First-principles data

Formula & Case & Method & Remark & Result \\
\hline
indium-doped wurtzite Zn$_{0.67}$Mg$_{0.33}$O (8.33% of the cation sites) with 4.17% compensating cation vacancies & zero stress, single Zn$_{26}$Mg$_{16}$In$_4$O$_{48}$ SQS, monodomain state & r2SCAN & not checked against measurements & e$_{33}$ 2.37 C m⁻²; e$_{31}$ -0.49 C m⁻²; e$_{15}$ -0.35 C m⁻²; thin-film piezoelectric stress constant e31,f (clamped) -2.65 C m⁻² \\
polar orthorhombic (Pca21) ZrO2 with Si on 6.25% of the cation sites & (001) film at -1% biaxial strain, one quasi-random Zr30Si2O64 cell, single domain, axis 1 the long one and 3 along the polarization as counted from fluorite & PBEsol & not checked against measurements & e$_{33}$ -1.28 C m⁻²; e$_{31}$ -1.33 C m⁻²; e$_{32}$ -1.68 C m⁻²; e$_{15}$ -0.23 C m⁻²; e$_{24}$ 1.00 C m⁻² \\